Computed values

## Ti9Ge5Si2 (I-42m)
GGA-PBEsol results
energy of formation: -0.73 eV per atom

## RaNiO3 (Cmc21)
Boltzmann equation in r2SCAN+U results
share of the lattice thermal conductivity that is tunnelling between modes at 300 K by the Boltzmann equation in r2SCAN+U: 12.00 %
mean width of the phonons, as a share of their frequency, in r2SCAN+U at 300 K: 5.0 %

## Mo4Sb6Te17 (P312)
HSE results
computed least direct gap: 1.06 eV

## Ba3RbO2 (Pmmn), (001) surface
r²SCAN results
work function: 2.10 eV

## Fe2BiGdO6 (R3)
r²SCAN results
bulk modulus: 136 GPa

## Nb2ON2F (I4/mmm)
r2SCAN, from the optical spectrum results
plasma energy of the free electrons: 4.71 eV

## UBiBaKO7 (Ama2), (011) surface
r²SCAN results
remark: may be polar
surface energy: 0.76 J/m²

## AuKH3 (P4/mbm)
r2SCAN+rVV10 results
energy of formation: -0.22 eV per atom

## W6VO12 (P1)
r²SCAN results
free path beyond which half of the heat is carried at 300 K by the Boltzmann equation in r2SCAN: 123.8 nm
share of the heat-carrying phonons' scattering that is by four-phonon collisions at 300 K by the Boltzmann equation in r2SCAN: 3.1 %
share of the lattice thermal conductivity in r2SCAN at 300 K that is left in grains of 50 nm: 33 %

## columbite-type V2NiO6 (Pbcn)
r2SCAN+U results
energy above competing phases: 7 meV/atom

## Si2B2O7 (Pmn21)
r²SCAN results
density: 2.55 g/cm³
energy above competing phases: 89 meV/atom
cohesive energy: 6.50 eV/atom

## CsRbKSb (F-43m)
HSE06 with spin-orbit coupling where it matters, averaged at 300 K results
mean hole mass in HSE06: 0.98 mₑ

## Ta2NiO6 (P321)
r2SCAN+U results
computed band gap: 3.52 eV

## Ni4BaO8 (P-3m1)
r2SCAN+U results
net moment: 0.00 μB per atom

## VLi2O3 (C2/m)
r2SCAN+U, quasi-harmonic to first order results
mean linear thermal expansion at 300 K by r2SCAN+U: 18.0 10⁻⁶/K
mean Grüneisen parameter at 300 K by r2SCAN+U: 1.64
thermal pressure coefficient at 300 K by r2SCAN+U: 5.82 MPa/K

## InSbSe (Pnma), temperature: 600, bands: hse06, carriers: electrons, doping: 19
phonons at Γ and the response to a field (r2SCAN+rVV10) results
polar phonon's effective energy: 19 meV